Simulation summary

## tetragonal YMnSi (P4/nmm, #129)
r²SCAN with spin-orbit coupling in second variation results
orbital moment of the most magnetic atom in r2SCAN: 0.003 μB

## kagome FeSn
r²SCAN with spin-orbit coupling in second variation results
orbital moment of the most magnetic atom in r2SCAN: 0.061 μB